DFT results

crystal  space group  case  method  remark  surface energy γ [J m⁻²]
monoclinic ordered TiGe<sub>0.5</sub>Si<sub>1.5</sub>  C2, no. 5  (1 0 0)-oriented surface, 8.4 Å film  PBEsol  -  1.9
cubic CoTi  Pm-3m, no. 221  (1 1 0)-oriented surface, 6.2 Å film  PBEsol  doubtful  2.0
hexagonal ordered Hf<sub>0.5</sub>Zr<sub>0.5</sub>N  P-6m2, no. 187  (11-20)-oriented surface, 4.7 Å film  PET-MAD-S 1.6 (machine-learned potential)  -  2.7
Sr2MnO4  I4/mmm  (001) surface, 18.8 Å film  r2SCAN  not the ground state; doubtful: it includes the strain energy of another functional's geometry  0.7
monoclinic Al<sub>5</sub>InAs<sub>6</sub>  Cm, no. 8  (0 1 0)-oriented surface, 12.2 Å film  revPBE  doubtful: it includes the strain energy of another functional's geometry  0.6
orthorhombic Ga<sub>2</sub>AlAs<sub>2</sub>Sb  Pmn2<sub>1</sub>, no. 31  (1 0 0)-oriented surface, 8.2 Å film  vdW-DF-C09  doubtful: it includes the strain energy of another functional's geometry  0.8
tetragonal Zr<sub>2</sub>Ga  I4/mcm, no. 140  (1 0 1)-oriented surface, 6.3 Å film  PBEsol  -  1.9
monoclinic ordered Sn<sub>0.5</sub>Si<sub>0.5</sub>O<sub>2</sub>  P2<sub>1</sub>/c, no. 14  (0 1 0)-oriented surface, 4.6 Å film  RPBE+D3  doubtful: it includes the strain energy of another functional's geometry  1.1
sinoite (Si<sub>2</sub>N<sub>2</sub>O)  -  (0 1 0)-oriented surface, 8.3 Å film  PBE  doubtful: it includes the strain energy of another functional's geometry  2.0
zinc-blende ZnO  -  (1 1 0)-oriented surface, 6.5 Å film  rigid-ion Morse (force field)  -  1.3
orthorhombic ordered W<sub>0.75</sub>Mo<sub>0.25</sub>Si<sub>2</sub>  Cmmm, no. 65  (0 1 0)-oriented surface, 7.9 Å film  PBE  -  2.4
Ge3Si2C  P3m1  (11-20) surface, 5.6 Å film  PBE+D3(BJ)  doubtful: it includes the strain energy of another functional's geometry  1.0